Simulation summary

## interstitial F in loosely packed, low-density amorphous InGaZnO₄ (5.53 g/cm³), -1 charge state, F as fluoride coordinated to Zn (1.98 Å) and In (2.09 Å)
DFT-r2SCAN results
remark: a learned potential made the glass
highest harmonic frequency from a partial Hessian of the defect atoms only: 461 cm⁻¹
Bader charge q_Bader of that F: -0.79 e

## an adlayer of CH3O on Mo(321), 1.11 nm² cell
r²SCAN+rVV10//rev-vdW-DF2 results
average formation energy per adsorbate at a coverage of 11.7 nm⁻², relative to gas-phase CH₄, H₂O and H₂: -0.05 eV